Computed values

Within PBE+D3(BJ), Ag1 Li1 S1 (100) (space group Cmcm, no. 63) (4.5-Å-thick slab) is found to have an electron affinity of 3.07 eV.
Within hybrid DFT (HSE06), an isolated sheet of In1 Te1 (space group P6_3/mmc, no. 194) (layer count 3) is found to have an electron affinity of 3.95 eV.
A sheet of InGaS2 (space group R3m) (2 layers) was studied in PBE+D3(BJ) (remark: doubtful), where its electron affinity equals 4.85 eV.
Within HSEsol, the (100) surface of Cd5S2Se2Te (space group I-4m2) (4.3 Å film) is found to have an electron affinity of 3.58 eV.
Ge1 O6 Te2 (010) (space group P2_1/c, no. 14) (13.7-Å-thick slab) was studied in DFT-PBEsol, where its electron affinity equals 4.29 eV.
Within PBE0@PBE, an isolated sheet of In1 Se1 is found to have an electron affinity of 3.74 eV.
Within DFT-PBE, the (11-20) surface of MgInAlO4 (space group R3m) (8.2 Å film) is found to have an electron affinity of 3.69 eV.
The (11-20) surface of Pb2SSe (space group R-3m) (8.5 Å film) was studied in WC, where its electron affinity equals 3.49 eV.
Within DFT-PBEsol, an isolated sheet of Ga2 S1 Te1 is found to have an electron affinity of 3.87 eV.
Within PBE0@PBE, the (100) surface of Cs2Se3 (space group Cmc21) (12.2 Å film) is found to have an electron affinity of 2.95 eV.
ilmenite-type LiAsO3 (11-20) (9.6-Å-thick slab) was studied in DFT-PBE, where its electron affinity equals 4.48 eV.
Within hybrid DFT (HSE06), an isolated sheet of S3 Se1 W2 (space group Cm, no. 8) (1-layer) (remark: doubtful) is found to have an electron affinity of 3.26 eV.
Within DFT (LDA), an isolated sheet of Bi1 Sb1 Se3 (space group R3m, no. 160) (layer count 2) is found to have an electron affinity of 5.34 eV.
Mg1 O1 (001) (space group Fm-3m, no. 225) (6.2-Å-thick slab) was studied in DFT (LDA), where its electron affinity equals 1.89 eV. Experiment gives Mg1 O1 (Fm-3m) an electron affinity of 1 eV.
An isolated sheet of Pt1 S2 (space group P-3m1, no. 164) (layer count 4) was studied in DFT (LDA), where its electron affinity equals 5.19 eV.
Within DFT-PBE, the (110) surface of zinc-blende HgSe (space group F-43m) (8.9 Å film) is found to have an electron affinity of 4.78 eV.
Al1 N2 Sc1 (110) (space group P4/mmm, no. 123) (6.4-Å-thick slab) was studied in DFT (r2SCAN), where its electron affinity equals 1.97 eV.
Within hybrid DFT (HSE06), Ge1 N2 O1 Si1 (010) (space group Cm, no. 8) (6.0-Å-thick slab) is found to have an electron affinity of 4.31 eV.
The (001) surface of BaLa2HfO6 (space group P21/c) (17.4 Å film) was studied in DFT-PBEsol, where its electron affinity equals 1.13 eV.
Within DFT (r2SCAN), Si3 Sn1 (11-20) (space group P3m1, no. 156) (slab thickness 8.1 Å, H-passivated) is found to have an electron affinity of 3.15 eV.
Within HSE06@PBE, C1 Na4 O6 Zr1 (100) (space group C2, no. 5) (14.0-Å-thick slab) is found to have an electron affinity of 1.32 eV.
A sheet of InTeI (space group P21/c) (1 layer) was studied in r2SCAN+D3(BJ), where its electron affinity equals 4.04 eV.
An isolated sheet of S1 Se1 W1 (space group Cm, no. 8) (layer count 3) was studied in r2SCAN+D3(BJ) (remark: doubtful), where its electron affinity equals 3.74 eV.
Within hybrid DFT (HSE06), an isolated sheet of As1 Bi3 Ge3 Sb2 Se12 (remark: doubtful) is found to have an electron affinity of 4.66 eV.